Computed values

| crystal | case | functional | remark | E<sub>TS</sub> (vs. free gas + empty glass) [eV] | reaction barrier measured from the molecule's most stable state beside the bond [eV] |
|---|---|---|---|---|---|
| amorphous SiO2 | reaction Si-O + HCl → Si-Cl + H-O of one molecule with one Si-O bond, at one 1.62 Å bond picked for a low transition state, with the attacked Si bonded to 4 O, and the leaving O to 2 Si at an angle of 128° to the bond | r2SCAN+rVV10 | barely checked against measurements; a learned potential made the glass; probably about 0.2 eV too low, to judge by coupled cluster on molecules; the highest of 2 saddles; a higher saddle may lie on the way | 0.68 | 1.02 |